Computed values

Within r2SCAN, the (V_N–P_N) defect complex in gallium nitride (μ_tot(q = +3) = 0 μB, μ_tot(q = +2) = 1 μB) (remark: one charge is never the lowest (negative U); one charge would lose its carrier to a band; such barriers missed their lab check, and real ones can be far lower) is found to have an Eb,n (classical, CC diagram, q = +3 before capture) of 0.82 eV, a Marcus activation energy for electron capture by the defect in charge state +3 of 0.90 eV, a classical hole trapping barrier from configuration-coordinate potential energy curves, defect charge +2 before capture of 0.25 eV and a Marcus activation energy for hole capture by the defect in charge state +2 of 0.25 eV.
Within rev-vdW-DF2, the reaction N2H4* → NH2NH* + H* on Ru(10-15) precovered with 8.9 NH per nm² (1.35 nm² cell) (remark: this method missed its lab check on clean surfaces' barriers; any barrier to entering the layer is left out) is found to have an ETS relative to the gas-phase reactant of -0.39 eV.
Within r2SCAN, a Zn atom (bonded to 4 O; 2.85 Å from the defect) at interstitial H (charge +1; as a hydroxyl; nearest metals In at 2.6 Å, In at 2.6 Å, In at 2.8 Å, Zn at 2.9 Å and Zn at 3.1 Å) in amorphous In-Zn oxide (In:Zn = 1:1) (remark: such values missed their lab check; a learned potential made the glass) is found to have a ⁶⁷Zn C_Q of -14.8 MHz and an asymmetry parameter η of the electric field gradient tensor of 0.54.
A C vacancy (charge -2; 6.4 Å into the 4H-SiC from the interface at the Si face (0001) of 4H-SiC; nearest its centre are Si at 1.2 Å, Si at 1.9 Å and Si at 1.9 Å) in a stack of SiO2 on 4H-SiC(0001) and (000-1) was studied in PBEsol on HSE06 geometries (remark: atoms' shifts narrowly missed their lab check; one small model of the interface), where its initial-state Si 2p XPS shift produced by the defect at a single atomic site 1.2 Å from its center equals -0.83 eV, its defect-induced initial-state Si 2p binding-energy shift averaged over 3 atoms 1.9 Å from the defect center equals -1.24 eV, its initial-state ΔBE(C 1s) due to the defect (single atom, 3rd highest ΔBE of 3 site types 3.0 Å from defect center) equals -1.04 eV, its initial-state C 1s CLS due to the defect, average of 2 atoms at r = 3.0 Å from the defect center, the 2nd highest of 3 sets at that distance equals -0.94 eV, its initial-state C 1s binding-energy shift caused by the defect (mean over 3 atoms 3.0 Å from the defect's centre, the highest in value of 3 sorts there) equals -0.47 eV and its initial-state C 1s XPS shift produced by the defect at a single atomic site 3.1 Å from its center equals -0.86 eV.
CH3 adsorbed on C-precovered (9.3 nm⁻²) Al-terminated Al3Ta(110) (A = 1.4 nm²) was studied in optB88-vdW//rev-vdW-DF2 (remark: the same calculation in rev-vdW-DF2 missed its lab check on clean surfaces; the surface itself rearranges; the layer rearranges into a lower form than its reference; the layer has a lower arrangement that the search missed; the search may have missed a lower arrangement of the layer; may include a further rebuilding of the surface), where its ΔE_ads (negative for stable adsorption) equals -2.68 eV.
Within r²SCAN ΔSCF, an O atom (of a hydroxyl; neighbours Ga at 1.85 Å (which has 4 O), Zn at 2.10 Å (4 O), Zn at 2.23 Å (3 O); H at 1.017 Å; 1.02 Å from the defect) at interstitial H (charge -1; as a hydroxyl; nearest metals Ga at 2.2 Å, Zn at 2.4 Å, Zn at 2.5 Å, Ga at 2.5 Å and Zn at 2.6 Å) in amorphous oxide with a metal composition of In:Ga:Zn = 1:2:1 (remark: a learned potential made the glass; metals trap two of the electrons, and in HSE06 such forms are almost never as stable as charge +1; includes a lasting rearrangement of the glass; without the cell's charged background, about 0.2 eV higher per unit of positive charge) is found to have a ΔEB(O 1s) with respect to the pristine-film O average of 0.72 eV.
Within PBEsol on r²SCAN+rVV10 geometries, a free-standing (101)-oriented anatase TiO2 film (I41/amd, 6 cation layers thick) (2×1, bare, 2 Nd for Ti and 1 O vacancy per cell (39 Å²), dopants in the cation layer just beneath the outermost one) (remark: not checked against measurements; includes a move of the O vacancy to the surface) is found to have a solution energy (taking up hexagonal Nd2O3 and giving off rutile TiO2) of 0.611 eV per Nd and a change in E_vac(dopant side) − E_vac(far side) due to doping of -0.23 eV.
Within HSE06, the (H_i–Al_Si) defect complex in sinoite (disilicon dinitride oxide) (most stable geometry for each charge state) (remark: the supercell may bias an open shell's anisotropy; not checked against measurements) is found to have a sensitivity of the defect formation energy to biaxial tensile strain in the (001) plane, charge state +1, electron chemical potential at the VBM of -31 meV/% and a strain coefficient of the formation energy for uniaxial stress along [100], tension positive, charge state q = +1, EF = VBM of -12 meV/%.
Within r²SCAN+rVV10, a 6-layer WS2 multilayer stacked AbA BcB CaC AbA CaC AbA from the bottom up (site order: bottom to top, uppercase = anion) (remark: not checked against measurements) is found to have a change in average atomic-site electrostatic potential from layer 1 to layer 2 (numbered from the bottom up) of -46.4 mV, an interlayer electron transfer from layer 1 up to layer 2 of 1.64 ×10¹² cm⁻², a change in average atomic-site electrostatic potential from layer 2 to layer 3 (numbered from the bottom up) of -54.8 mV, an interlayer electron transfer from layer 2 up to layer 3 of 1.69 ×10¹² cm⁻², a change in average atomic-site electrostatic potential from layer 3 to layer 4 (numbered from the bottom up) of -54.8 mV and an interlayer electron transfer from layer 3 up to layer 4 of 1.72 ×10¹² cm⁻².
Si3H8 adsorbed on Si-terminated tetragonal WSi2(112) precovered with 4.0 N(CH3)2 per nm² (A = 1.24 nm²) was studied in r²SCAN+rVV10//rev-vdW-DF2 (remark: the same calculation in rev-vdW-DF2 missed its lab check on clean surfaces), where its ΔE_ads (negative for stable adsorption) equals -0.44 eV and its weakening of adsorption relative to the clean surface (positive if weaker) equals 0.08 eV.
the pre-reactive complex for the protonolysis reaction WO(NH2)F3 + NH3 → WO(NH2)2F2 + HF in the gas phase (singlet spin state) was studied in ωB97X-D3(BJ), where its scissile W–F bond distance equals 1.96 angstrom, its W-F MBO (bond broken on reaction) equals 0.80, its scissile H–N bond distance equals 1.02 angstrom, its H-N MBO (bond broken on reaction) equals 0.96, its r(W–N) for the bond made in the reaction equals 2.29 angstrom and its Mayer bond order of the new W–N bond made by the reaction equals 0.43.
fluorine incorporated in place of oxygen in an amorphous oxide of In, Ga and Zn in the atomic ratio 2:3:1 (on the O site with neighbors Ga (1.88 Å), Ga (2.02 Å), Zn (2.12 Å) and In (2.22 Å) in the pristine host) was studied in HISS (remark: a learned potential made the glass; not checked against measurements; one site in one model; includes a lasting rearrangement of the glass), where its reaction energy for filling the oxygen vacancy with ½F2 (charge state 0 → +1, Fermi level at the CBM, negative if favorable) equals -5.20 eV and its reaction energy for filling the oxygen vacancy with ½F2 (charge state +2 → +1, Fermi level at the CBM, negative if favorable) equals -5.22 eV.
Within r²SCAN+rVV10, Hf0.5Zr0.5O2 in the tetragonal P42/nmc structure with Gd replacing 12.5% of the cations and F replacing 6.25% of the anions (relaxed lattice parameters and positions (zero stress), one Hf14Zr14Gd4O60F4 SQS, no configurational averaging) (remark: not checked against measurements) is found to have a tr(ε∞)/3 of 4.73.
(Zn, Ti)-codoped w-AlN with Zn on 8.33% and Ti on 8.33% of cation sites (film orientation (0001), 0% biaxial strain, single quasi-random Al40Zn4Ti4N48 supercell, lowest unconstrained path located for switching 48 formula units) was studied in r²SCAN+rVV10 (remark: not checked against measurements), where its energy barrier for polarization reversal equals 81.8 meV per formula unit.
Within PBEsol at r²SCAN's lattice, a Cl_O center in cubic indium(III) oxide (charge +1, C1 symmetry, atom: the defect's Cl, with 4 In and 4 O as neighbours) is found to have a highest single-atom vibrational wavenumber with all other atoms frozen of 365 cm-1.
the reaction [CH3][N]1[Si]2[N]([CH3])[C]12[CH3]* → cyclo[C(CH3)(NCH3)N(CH3)Si]* on Ni/Si-terminated NiSi(010) (axes b < a < c) was studied in rev-vdW-DF2 (remark: not checked against measurements; a bond is so stretched that an adsorbate may be little more than its pieces), where its ΔE_rxn (species adsorbed separately) equals 0.26 eV.
Within r²SCAN+rVV10, (Be, Si)-codoped w-GaN with Be on 25% and Si on 25% of cation sites (zero stress, single Ga24Be12Si12N48 SQS, homogeneous polarization switching via the nonpolar h-BN-like phase) (remark: not checked against measurements) is found to have an energy barrier for polarization reversal of 487.5 meV per formula unit, an energy of the switched state referenced to the as-built state, dopants staying on the same sites of -1.1 meV per formula unit and a spontaneous polarisation along c, taken as half the switched charge of 147.1 μC/cm2.
A Zr_Y center in cubic yttria (Y site in a shell of 6 O, mean radius 2.28 Å, charge states 0 and -1 with net moments of 1 μB and 0 μB respectively, the 0 state being metastable) was studied in r2SCAN (remark: this method missed its lab check), where its acceptor level (0/-1) above Ev equals 4.53 eV and its acceptor level (0/-1) below Ec equals 0.14 eV.
Within r2SCAN, K on Y's site in YAl3N4 (Cm) (an ordered alloy) (remark: the spin is unsure) is found to have a number of unpaired spins in charge state -2 of 0.0.
The band of the O-H stretch of weakly hydrogen-bonded OH bonded to Si (the lower in wavenumber of 2 such; one mode per cell) at the reacting site after the step O-SiMe3* + ZnEt2 → O-ZnEt* + SiMe3Et (earlier: SiMe3(NMe2) binds at O-H and loses NMe2 as HNMe2) on Q³ α-cristobalite SiO2(101) surface (4.9 SiOH nm⁻²) (simulation cell of 1.6 nm²) was studied in PBEsol (remark: not checked against measurements; the product may have lower forms), where its infrared intensity per cell for polarization perpendicular to the surface equals 0.1 km/mol.
An In atom (neighbours O at 2.10, 2.11, 2.16, 2.25 and 2.31 Å; H at 2.02 Å; nearest metal In at 3.23 Å; 2.02 Å from the defect) at an O vacancy holding one H (charge +1; as H on metal; the missing O was bonded to 4 In; nearest metals In at 2.1 Å, In at 2.2 Å, In at 2.2 Å, In at 2.4 Å and In at 3.8 Å) in a-InZnO (In:Zn = 5:1) was studied in r2SCAN (remark: such values missed their lab check, which had only other elements; a learned potential made the glass; includes a lasting rearrangement of the glass), where its ¹¹⁵In C_Q equals 151 MHz and its asymmetry parameter η of the electric field gradient tensor equals 0.77.
An O atom (bonded to 2 In, 1 Ga and 1 Zn; 2.64 Å from the defect) at an O vacancy holding one H (charge +1; as H on metal; the missing O was bonded to 2 In and 1 Ga; nearest metals In at 2.1 Å, In at 2.3 Å, Ga at 2.7 Å, Zn at 3.0 Å and Ga at 3.2 Å) in amorphous oxide with a metal composition of In:Ga:Zn = 2:1:3 was studied in r2SCAN (remark: not checked against measurements; a learned potential made the glass; includes a lasting rearrangement of the glass; without the cell's charged background, about 0.2 eV higher per unit of positive charge; with the core hole its sign may differ), where its initial-state contribution to the O 1s binding energy shift from the average over O atoms in the defect-free film equals 0.72 eV and its initial-state chemical shift of the O 1s XPS binding energy from the same atom's defect-free value equals 0.20 eV.
Within optB88-vdW//rev-vdW-DF2, the reaction Cu(hfac)(cod)* → Cu(cyclo[CCH2CH2CHCHCH2CH2CH])(hfac)* + H* on Al-terminated θ-CuAl2(001) precovered with 13.7 H per nm² (1.83 nm² cell, cod: 1,5-cyclooctadiene, hfac: hexafluoroacetylacetonate) (remark: the same calculation in rev-vdW-DF2 missed its lab check on clean surfaces' barriers; the surface itself rearranges; the layer rearranges into a higher form than its reference, and a lower one may exist; an adsorbed state may be short-lived; it may split as it lands; the barrier may be too high, as the path starts above the reactants' lowest state; may include a further rebuilding of the surface; a lower path, on which other bonds change too, may exist) is found to have a transition-state energy relative to the adsorbed reactant of 2.75 eV.
Within binary-encounter-Bethe (BEB) theory on G0W0 levels//ωB97X-D3(BJ), gaseous MgBr2 (name: magnesium dibromide) (remark: this method missed its lab check) is found to have a maximum of the total ionization cross section σ_ion(E) for electron collisions of 11.4 Å².
Within HSE06, N on O's site next to N on O's site in InGaZnO4 (P2/m) (Ga and Zn ordered in rows, charge +2, spin 1, on the O site with 2 Ga and 2 Zn at a mean 1.99 Å and the O site with 3 In and 1 Zn at a mean 2.12 Å, about C1 symmetry, nucleus: O with 2 Ga at 1.90 to 1.96 Å and 2 Zn at 2.02 to 2.10 Å, 3.64 Å from the atom with the most spin) (remark: the ground state is unsure) is found to have a ¹⁷O isotropic hyperfine coupling constant of -6.35 MHz, an anisotropic ¹⁷O hyperfine coupling constant b (A∥ = a + 2b) of -1.42 MHz, a ¹⁷O quadrupolar coupling constant CQ of 3.52 MHz, a ηQ of 0.83, a Voronoi atomic spin population ρ of 0.015 electrons and a spin-up minus spin-down s occupation in the atom's PAW sphere of 0.001 electrons.
Within transition-state theory on rev-vdW-DF2 with r²SCAN+rVV10's prefactor, a single F adatom on bare wurtzite ZnO(10-10) (remark: the same calculation in r2SCAN+rVV10 missed its lab check on barriers) is found to have a hopping rate per path in the second easiest direction at 25 °C of 1.1e-16 s⁻¹, a hopping rate per path in the second easiest direction at 100 °C of 6.7e-11 s⁻¹, a hopping rate per path in the second easiest direction at 250 °C of 0.00026 s⁻¹ and a hopping rate per path in the second easiest direction at 400 °C of 1.2 s⁻¹.
An ordered monolayer of the amine C18H39N (R-NH2 → RNH2*, R = octadecyl) on bare Au(111) substrate (coverage 3.92 molecules nm⁻², 2 per surface cell) was studied in rev-vdW-DF2 (remark: this kind of calculation missed its lab check; without the herringbone reconstruction; not every molecule is bonded to the surface), where its monolayer thickness d between the uppermost atoms of the uncoated substrate and of the molecules, neglecting H equals 18.3 angstrom.
Within detailed balance with unit sticking on rev-vdW-DF2, CHCCHCO on Rh(100) (remark: this method missed its lab check on binding energies) is found to have a lg(k_des/s⁻¹) at T = 200 °C of -28.6, a lg(k_des/s⁻¹) at T = 300 °C of -20.3 and a lg(k_des/s⁻¹) at T = 400 °C of -14.4.
Si on Al's site next to Si on Al's site in α-Al2O3 (R-3c) (charge -2, C3 symmetry, local vibrational mode: the highest of 2, 2-fold degenerate) was studied in r2SCAN, where its mode kinetic energy fraction on the defect Si equals 0.36, its fractional contribution to the mode's kinetic energy from the largest contributor of 3 oxygen atoms 1.64 Å from the defect's silicon equals 0.18, its mode kinetic energy fraction on O at 1.64 Å from the defect Si atom (2nd highest value among 3 such neighbors) equals 0.18 and its fraction of the mode's kinetic energy on an O atom 1.64 Å from the defect's Si (3rd largest fraction among 3 such atoms) equals 0.17.
Within r2SCAN, a Zn atom (bonded to 4 O; 2.13 Å from the defect) at an O vacancy (charge +2; the missing O was bonded to 5 Zn; nearest metals Zn at 2.0 Å, Zn at 2.1 Å, Zn at 2.1 Å, Zn at 2.5 Å and Zn at 2.5 Å) in a-InZnO (In:Zn = 1:2) (remark: such values missed their lab check; a learned potential made the glass; includes a lasting rearrangement of the glass) is found to have a ⁶⁷Zn C_Q of 29.0 MHz and an asymmetry parameter η of the electric field gradient tensor of 0.50.
Within r2SCAN, Ni diffusion by exchange with a vacancy in RuTi (Pm-3m, #221) (at a Ti lattice site with a paired Ti vacancy, rich limits bounded by the pure elements or by spontaneously forming vacancies, no competing compounds included) (remark: this method missed its lab check; an upper bound; diffusion in real samples may be far faster) is found to have a Q with thermal equilibrium vacancies (Ru-rich limit) of 5.00 eV and a Q with thermal equilibrium vacancies (Ti-rich limit) of 6.70 eV.
The (V_O–Al_Hf) defect complex in hafnia (Pca2_1, #29) (charge +2, spin 1/2, on the O site with 4 Hf at a mean 2.18 Å, about C1 symmetry, nucleus: Hf with 7 O at 2.01 to 2.32 Å, 2.32 Å from the atom with the most spin) was studied in r²SCAN on HSE06 geometries (remark: the electron may be partly the host's own), where its Voronoi atomic spin population ρ equals -0.006 electrons.